Simulation summary

amorphous SiO$_2$ film surface with an areal OH density of 4.1/nm², H2O adsorbed on a full inhibitor layer of (dimethylamino)dimethyl(octyl)silane (bound by SiMe2(nOct)(NMe2) + H* → SiC10H23* + C2H7N; 2.8 per nm²), 1.45 nm² cell / r²SCAN+rVV10 (remark: one patch of a glass that a learned potential made; the reference surface relaxed to a lower form; the slab has a lower form) / shortest distance from the molecule's H to the surface's O: 2.04 Å / net Bader charge of the adsorbed molecule: -0.01 e
amorphous MoO3 with 4.1 OH per nm² (a model of molybdenum's native oxide), tricarbonyl(trimethylenemethane)ruthenium adsorbed on a full inhibitor layer of bis(dimethylamino)dimethylsilane (bound by SiMe2(NMe2)2 + H* → SiC4H12N* + C2H7N; 2.0 per nm²), 1.46 nm² cell / r²SCAN+rVV10 (remark: one patch of a glass that a learned potential made) / shortest distance from the molecule's H to the surface's O: 2.41 Å / height of the precursor's Ru above the undisturbed layer's top heavy atom: 0.9 Å / net Bader charge of the adsorbed molecule: 0.00 e